DFT results

## F⁻ production by DEA to gas-phase MoFCl$_{3}$ with MoCl$_{3}$ as the neutral fragment
r2SCAN-D4//ωB97X-D3(BJ) results
remark: not checked against measurements
minimum energy thermochemically required for the reaction at 0 K: 1.58 eV

## Si, substitutional Hf impurity (Hf$_{\mathrm{Si}}$), neutral, Hf relaxed off the site
DFT-HSE06 results
remark: from a small supercell, whose images affect the defect strongly
Hf–Si distance for the 3 nearest Si atoms among the neighbors of Hf and of its initial site: 2.52 Å
Hf–Si bond-stretching force constant k (3 closest Si among the neighbours of Hf and of its original site): 10.6 eV/Å²
distance r(Hf–Si) to the 4th nearest Si (counting atoms neighbouring Hf or its site before relaxation): 2.81 Å
stretching constant k(Hf–Si) for the 4th nearest Si among atoms neighboring Hf or its starting site: 4.1 eV/Å²